Calculated properties

Task: estimate the SCAN result for tetragonal Ru15Sr8Sb16 (No. 115).
Answer: average volume per atom 22.7 Å^3/atom

Task: estimate the DFT-HSE06 result for PdGeO3 (Pnma).
Answer: calculated bandgap energy 2.39 eV

Task: estimate the DFT-r2SCAN result for Na2ThP2 (P-3m1).
Answer: average volume per atom 24.6 Å^3/atom

Task: estimate the DFT-r2SCAN result for ZrGe2 (Cmcm).
Answer: mean formation energy of a set of vacancies 0.99 eV